DFT results

When Mn on Ru's site at the coherent twin boundary on (111) in elemental ruthenium (Ru) in #225 is calculated with r2SCAN meta-GGA, the Bader charge on Mn at the site closest to the fault plane is 0.71 e, the nearest-neighbour distance of Mn at the site closest to the fault plane is 2.667 Å, the Bader charge on Mn in the bulk-like region far from the fault is 0.71 e, the shortest interatomic distance to Mn at a site far from the fault is 2.696 Å and the relaxation volume Ω_rel in the bulk-like region distant from the fault is 0.1 Å3.
When the etch step (*O)SiF3 + HF(g) → *OH + SiF4(g) (HF breaking the last Si-O back bond; once the site has reacted with 1 HF) on α-quartz SiO2(0001) with 9.7 geminal silanols per nm² (1.44 nm² cell) is calculated with transition-state theory on ωB97M-V//r²SCAN+rVV10 (remark: r2SCAN+rVV10 missed its lab check on barriers; a higher saddle may lie on the way), the lg(r/s⁻¹) per free surface site at 25 °C, starting from the gas at a pressure of 1 Torr is -16.1, the lg(r/s⁻¹) per free surface site at 250 °C, starting from the gas at a pressure of 1 Torr is -8.6, the lg(r/s⁻¹) per free surface site at 600 °C, starting from the gas at a pressure of 1 Torr is -4.5, the log10(k/s⁻¹) from the adsorbed state at 25 °C is -12.9, the log10(k/s⁻¹) from the adsorbed state at 250 °C is -2.4 and the log10(k/s⁻¹) from the adsorbed state at 600 °C is 3.2.
We ran r²SCAN+rVV10 on CF2 adsorbed on the amorphous InGaZnO4 surface carrying 6.9 OH per square nanometre (coverage 0.86 per nm², intact) (remark: one small patch, and a learned potential made the glass; the surface is metastable, as it has a lower form; a bond of the surface opens) and found that its surface deformation energy is 2.15 eV, its energy cost of distorting the adsorbate from its free geometry to its adsorbed geometry is 0.26 eV, its interaction energy of the deformed adsorbate and surface is -4.96 eV, its nonlocal dispersion component of E_ads is -0.21 eV, its zero-point vibrational energy difference upon adsorption is 0.11 eV and its highest adsorbate harmonic frequency is 1105 cm⁻¹.
We ran r2SCAN meta-GGA on the vacancy–hydrogen complex (Va_Si–H_i) in 4H-carborundum (4H polytype, charge -3, Cs symmetry, local vibrational mode: the highest of 3 found about its light atoms, mainly a stretch of C-H) (remark: further local modes may be missing) and found that its change in harmonic wavenumber upon deuteration at the defect's H site is -781.5 cm⁻¹, its harmonic isotopic frequency ratio ω_H/ωD (D substituted for the H atom of the defect) is 1.363 and its ¹²C→¹³C isotope shift of the harmonic frequency for one C atom 1.10 Å from the defect's H is -8.2 cm⁻¹.
We ran PBEsol ΔSCF on r²SCAN+rVV10 geometries on a surface Hf atom (bonded to 6 O; 1.4 Å below the surface's top heavy atom; one of 9 alike) of bare monoclinic HfO2(-111) (remark: its lab check passed, but had no case like this; its calibration, in a metal, may not carry over; less sure for a transition metal in a compound) and found that its Hf 4f7/2 binding energy (referenced to the vacuum level, calibrated to one measured line) is 21.35 eV.
We ran ωB97X-D3(BJ) on the homogeneous gas reaction MoO2I2 + SiCl2 → MoO2(SiCl2I)I (bond insertion) and found that its first reactant's reacting Mo–I bond length is 2.57 Å, its first-reactant Mayer bond order for the Mo–I bond that undergoes reaction is 1.12 and its Hirshfeld atomic charge on molybdenum in reactant 1 is 0.75 e.
When a native palladium interstitial (Pd_i) in palladium monosilicide (PdSi) in #62 is calculated with r²SCAN + transition-state theory with r²SCAN vibrations (remark: this method missed its lab check on diffusion in compounds), the log10 Dd ∥ c (defect diffusivity in cm²/s, T = 300 °C) is -14.8.
We ran HSE06 (partly with r²SCAN force constants) + T-matrix and Boltzmann transport on cerium at the aluminum position (Ce_Al) in aluminium nitride (AlN) (charge +1, no free-carrier scattering, 1e20 defects/cm³) (remark: the same calculation in r2SCAN missed its lab check on dopants that give free carriers; the defect's scattering is probably a little low) and found that its average phonon-defect scattering rate at 2 THz due to force-constant changes only is 1.9 ns⁻¹, its average phonon-defect scattering rate at 3 THz due to force-constant changes only is 14 ns⁻¹, its average phonon-defect scattering rate at 4 THz due to force-constant changes only is 110 ns⁻¹, its average phonon-defect scattering rate at 6 THz due to force-constant changes only is 180 ns⁻¹, its average phonon-defect scattering rate at 8 THz due to force-constant changes only is 100 ns⁻¹ and its average phonon-defect scattering rate at 12 THz due to force-constant changes only is 45 ns⁻¹.
When tetragonal (P42/nmc) Hf0.5Zr0.5O2 doped with 6.25 at.% Sn (cation basis) (clamped to the polar phase's (001) plane at -2% biaxial strain, in its own lowest orientation, one quasi-random Hf15Zr15Sn2O64 cell) is calculated with r2SCAN meta-GGA (remark: not checked against measurements; the tetragonal cell is distorted, and is tetragonal only on average), the computed band gap Eg (counting any defect levels) is 4.68 eV.
We ran CCSD(T)//ωB97X-D3(BJ) on gas-phase negative ion formation via e⁻ + Mo(O)HCl → MoHCl + O⁻ (remark: not checked against measurements; some of this molecule's thresholds have a large triples correction) and found that its 0 K thermochemical threshold energy is 5.42 eV.
We ran r²SCAN ΔSCF on r²SCAN+rVV10 geometries on bare Si(111), with adatoms and rest atoms (2×2) (remark: the real surface's full reconstruction is left out) and found that its EB(Si 2p3/2) (interior site ~4 Å deep, E_vac = 0, calibrated to one experimental line) is 104.08 eV.
We ran r²SCAN+rVV10 on perovskite SrTiO3 with 3 Sr replaced by Ba in a supercell of 4 formula units (lowest arrangement found, (110) film clamped to the lattice of SrRuO3, space group Pmm2, pseudocubic axes a ≤ b) (remark: not checked against measurements; for one orientation of the dopants; the cell is polar, so this may be a frozen ferroelectric's response; omits the quantum motion that keeps real SrTiO3 non-polar; includes local shifts around the defects) and found that its ionic polarization calculated from formal charges is 19.1 μC/cm².
When interstitial Ru in amorphous GeSe2 (charge +1, Fermi level at mid-gap, mean over cells' lowest sites) is calculated with PBEsol on r²SCAN geometries (remark: not checked against measurements; a learned potential made the glass; the guest binds to a flaw of the glass in some cells; an electronic state is unsure), the solution energy referenced to bulk Ru is 0.06 eV and the solution energy referenced to the isolated Ru atom is -7.71 eV.
When one ruthenium atom on free-standing monolayer 1H-MoTe2 with oxygen in place of one tellurium of the upper face is calculated with r²SCAN+rVV10 (remark: not checked against measurements; a trap on the path costs more to leave; from below, a trap on the path costs more to leave; assumes that the spin changes freely), the Ea for penetration of the sheet from above, from the landing site is 1.53 eV and the energy barrier for penetration through the sheet from below, measured from the landing site is 0.30 eV.
We ran r2SCAN meta-GGA on FeB-type PtY (r2SCAN structure, axes b < c < a) and found that its average Fermi velocity is 4.97 ×10⁵ m/s.
We ran rev-vdW-DF2 on r²SCAN+rVV10 geometries on one V atom on free-standing graphene with a V1 defect (single C vacancy) (remark: the same calculation in r2SCAN+rVV10 missed its lab check) and found that its binding energy at the global-minimum site with respect to the free atom, positive if bound is 7.47 eV, its penetration transition-state energy vs. free atom is -4.33 eV, its energy of the lowest-energy site referenced to the adatom on the pristine sheet is -6.21 eV and its transition-state energy for passing through the sheet, relative to an adatom on the pristine sheet is -3.07 eV.
When the reaction Co(iPr-dad)* → Co* + iPr-dad* on Al/Co-terminated CoAl(110) (iPr-dad: 1,4-diisopropyl-1,4-diazabutadiene) is calculated with harmonic transition-state theory on optB88-vdW//rev-vdW-DF2 (remark: the same calculation in rev-vdW-DF2 missed its lab check on barriers; the program warned about an electronic state; DFT didn't follow the whole path), the log10 of the forward rate constant in s⁻¹ at 200 °C is 4.0, the log10 of the forward rate constant in s⁻¹ at 300 °C is 5.6, the log10 of the forward rate constant in s⁻¹ at 400 °C is 6.8 and the log10(k_rev/s⁻¹) at 300 °C, per site at unit coverages is 1.1.
We ran rev-vdW-DF2//r²SCAN+rVV10 on PH3 adsorbed on amorphous Al2O3 with 7.2 F per nm² (coverage 0.90 per nm², intact) (remark: not checked against measurements; one small patch, and a learned potential made the glass; the surface is metastable, as it has a lower form) and found that its adsorption energy, defined as E(adsorbate/surface) − E(surface) − E(free adsorbate) is -0.80 eV.
When breaking of the W–O bond in the WO3 model compound WO2(OH)-OWO2OH by ethanoic acid under aqueous conditions (3 further explicit waters, etchant at 1 mol/L, a path on which the metal first binds the new group) is calculated with r²SCAN-D4/SMD//B3LYP-D4 (remark: this method missed its lab check; includes the metal's uptake of water; the metal may hold too few waters; forms with a further bridge, which can be much lower, were left out), the relative Gibbs energy of the pre-reactive complex (25 °C, separated reactants as zero) is -37.4 kJ mol⁻¹, the activation free energy from the separated reactants to the first transition state (W–O bond formation) at 25 °C is -1.9 kJ mol⁻¹, the G(first intermediate) − G(separated reactants) at 25 °C (intermediate with the bond intact and a new non-water group on the metal) is -35.3 kJ mol⁻¹, the Gibbs free energy change from the isolated reactants to the second transition state (hydrogen transfer) at 25 °C is -14.2 kJ mol⁻¹, the free energy of intermediate 2, with the bond unbroken and a new non-aqua ligand on the metal centre, relative to the isolated reactants at 25 °C is -10.7 kJ mol⁻¹ and the ΔG of the product complex vs. separated reactants (25 °C) is -3.0 kJ mol⁻¹.
We ran r2SCAN meta-GGA on near-interfacial V_O in an amorphous SiO2/InGaZnO4 bilayer, both layers amorphous (2.2 Å into the amorphous InGaZnO4 from interface 1, total charge +2, reaction: H in the O vacancy + H on a nearby anion → the vacancy + H2) (remark: one path at one site in one model; only H's modes are counted; not checked against measurements) and found that its zero-point vibrational energy (ZPVE) correction to the forward barrier height, with H is -0.133 eV, its zero-point energy of the transition state minus that of the reactant state, with deuterium is -0.094 eV, its ZPE correction to the reverse activation energy (H) is 0.004 eV, its change in reverse barrier height due to zero-point energy, D case is 0.003 eV, its ΔE_ZPE (reaction, H) is -0.137 eV and its difference in zero-point energy between products and reactants, with deuterium is -0.097 eV.
We ran r²SCAN+rVV10 on one H2O molecule in amorphous SiBCN containing 8 atomic percent hydrogen (modeled as Si28B24N54C8H10) (at one cell's lowest site, centred 1.9 Å from the nearest atom of the undisturbed glass, closest contact O to B 1.61 Å, at rest) (remark: the glass is a bond-switching model; for the intact gas, which may also react with the glass) and found that its net molecular charge (Bader) is -0.06 e, its largest bond distance within the molecule is 1.003 Å, its maximum host-atom displacement is 0.62 Å and its distortion energy of the glass matrix is 0.92 eV.
When a Zn atom (with a share of the trapped electrons; neighbours O at 1.94, 1.99 and 2.17 Å; nearest metal In at 2.54 Å; 3.84 Å from the defect) at interstitial H (charge -1; as a hydroxyl; nearest metals Zn at 2.4 Å, In at 2.5 Å, Zn at 2.7 Å, Zn at 2.7 Å and In at 2.9 Å) in amorphous In-Ga-Zn oxide (In:Ga:Zn = 2:1:2) is calculated with HSE06 on r²SCAN geometries (remark: such values missed their lab check; a learned potential made the glass; metals trap two of the electrons, and in HSE06 such forms are almost never as stable as charge +1; includes a lasting rearrangement of the glass), the ⁶⁷Zn NMR quadrupolar coupling parameter C_Q is -23.4 MHz and the ηQ is 0.80.
We ran rev-vdW-DF2 on the step in which adsorbed N2H4 and adsorbed F react to give adsorbed NH2NH and adsorbed HF on Mo(110) (remark: this method missed its lab check; a lower minimum lies just before the saddle) and found that its ΔE‡ from the separately adsorbed reactants is 0.77 eV.
When BaSnO3 perovskite ((110) film at -2% biaxial strain, space group Cmmm, pseudocubic axes a ≤ b, single domain at 0 K and fixed strain) is calculated with r²SCAN+rVV10 with PBEsol's Born charges and ε∞ (remark: not checked against measurements; functionals give different space groups), the average static permittivity ⟨εs⟩ is 17.1, the static dielectric constant perpendicular to the film is 18.9, the a-axis static dielectric constant is 17.8, the zero-frequency dielectric constant for E ∥ b is 17.9 and the c-axis static dielectric constant is 15.6.